DFT results

Formula; Space group; System; Functional; Remark; Distance from the La atom to its nearest neighbour, N (charge +3) [Å]; Displacement of the La atom from the lattice site (charge +3) [Å]; Distance from the La atom to its nearest neighbour, N (charge 0) [Å]; Displacement of the La atom from the lattice site (charge 0) [Å]; Distance from the La atom to its nearest neighbour, N (charge -1) [Å]; Displacement of the La atom from the lattice site (charge -1) [Å]
Si2CN4; Aea2; La on Si's site; DFT-r2SCAN; this charge state isn't settled; 2.30; 2.36; 2.30; 1.32; 2.32; 1.05